DFT results

Calculations on FeHfZrS5 (P21/m) with r²SCAN+rVV10 yield a density of 4.93 g/cm³, an energy relative to competing phases of 23 meV per atom and an atomisation energy per atom of 5.58 eV per atom.
With r²SCAN+U+rVV10, we obtain for BiCoMn2O6 (P4_2/n, no. 86) a density of 7.44 g/cm³, an energy relative to competing phases of 61 meV per atom and a DOS at the Fermi level of 0.07 per eV per atom.
With r²SCAN, we obtain for Mg2Ta8VBe36C28 (P4/mmm, no. 123) a density of 6.10 g/cm³, an energy relative to competing phases of 30 meV per atom, an atomisation energy per atom of 5.96 eV per atom and a DOS at the Fermi level of 0.09 per eV per atom.
With r²SCAN+U, we obtain for CoPd2ZrO6 (Imma, no. 74) a density of 6.43 g/cm³, an energy relative to competing phases of 175 meV per atom and a DOS at the Fermi level of 0.24 per eV per atom.
Calculations on Th3SbAs3 (P-4, no. 81) with r²SCAN+rVV10 yield a density of 9.43 g/cm³, an energy relative to competing phases of 29 meV per atom and an atomisation energy per atom of 5.83 eV per atom.
Calculations on Cu2PtSi (P2_1/m, no. 11) with r²SCAN yield a density of 10.98 g/cm³, an energy relative to competing phases of 11 meV per atom, an atomisation energy per atom of 4.87 eV per atom and a DOS at the Fermi level of 0.27 per eV per atom.
With r²SCAN+rVV10, we obtain for InSn3Sb (R3m, no. 160) a density of 5.65 g/cm³, an energy relative to competing phases of 13 meV per atom, an atomisation energy per atom of 3.23 eV per atom and a DOS at the Fermi level of 0.01 per eV per atom.
With r²SCAN, we obtain for InSi3N5 (P2_1, no. 4) a density of 4.29 g/cm³, an energy relative to competing phases of 97 meV per atom and an atomisation energy per atom of 5.41 eV per atom.